We ran PBEsol on a 4-atom Mg cluster on θ-TaN(0001) terminated by one monolayer of NH in the next N positions (most stable structure that is 3D or stands on the surface) (remark: an idealized termination) and found that its shortest intracluster Mg–Mg distance is 2.95 Å, its shortest distance to a surface N atom is 2.05 Å, its cluster charge by Bader (QTAIM) partitioning is 3.52 e, its sum of the Hirshfeld spin moments of the cluster atoms is 0.0 Bohr magnetons and its E_adh (vs. isolated cluster at its as-adsorbed geometry, positive if bound) is 4.88 eV.